First-principles data

DFT-PBEsol gives LiMoP2O8 in P3 a total magnetic moment per atom of 0.08 Bohr magnetons per atom.
DFT-PBEsol predicts that cubic perovskite CoCaO$_{3}$ (at 12 GPa) has a total magnetic moment per atom of 0.47 Bohr magnetons per atom.
DFT-PBEsol gives AlFe$_{2}$Mo in I4/mmm (+0.75% biaxial strain in the (001) plane) a total magnetic moment per atom of 0.00 Bohr magnetons per atom.
DFT-PBE gives cubic NiO (+1.6% biaxial strain in the (110) plane) (remark: not the ground state) a total magnetic moment per atom of 0.91 Bohr magnetons per atom.
MS2 gives RhCo in P-6m2 (-1% biaxial strain in the (0001) plane) a total magnetic moment per atom of 1.33 Bohr magnetons per atom.
DFT-PBEsol gives V3Te2Se in P-6m2 a total magnetic moment per atom of 0.88 Bohr magnetons per atom.
BLYP predicts that NbVO$_{2}$Se$_{2}$ in Cmmm has a total magnetic moment per atom of 0.00 Bohr magnetons per atom.
DFT-PBEsol predicts that CuCo6 in Cmcm has a total magnetic moment per atom of 1.40 Bohr magnetons per atom.
DFT (LDA) predicts that PtCo$_{4}$Fe$_{5}$ in P4/mmm has a total magnetic moment per atom of 2.04 Bohr magnetons per atom.
DFT (LDA) predicts that Cu$_{2}$Cs$_{2}$Cl$_{3}$Br$_{3}$ in Cm (-0.8% uniaxial strain along [010]) has a total magnetic moment per atom of 0.00 Bohr magnetons per atom.
DFT (LDA) predicts that CoMnGe in P6$_{3}$/mmc (+2% biaxial strain in the (0001) plane, other dimensions held) has a total magnetic moment per atom of 1.07 Bohr magnetons per atom. Experimentally, unstrained CoMnGe (Ni2In type, P63/mmc) has a saturation moment per atom of 0.92 μB.
DFT-PBEsol gives AlNiFePt in F-43m a total magnetic moment per atom of 0.83 Bohr magnetons per atom.
DFT-r2SCAN predicts that CuCr2S2Te2 in Cm (-2.25% biaxial strain in the (100) plane) has a total magnetic moment per atom of 0.76 Bohr magnetons per atom.
PW91 predicts that O3-NiLiO$_{2}$ (+0.75% biaxial strain in the (0001) plane) has a total magnetic moment per atom of 0.25 Bohr magnetons per atom.
DFT-PBE predicts that NiCo$_{7}$Fe$_{2}$ in P3m1 has a total magnetic moment per atom of 1.68 Bohr magnetons per atom.
r²SCAN+rVV10 predicts that AlFeLa$_{2}$O$_{6}$ in Fm-3m (at 2.5 GPa) has a total magnetic moment per atom of 0.50 Bohr magnetons per atom.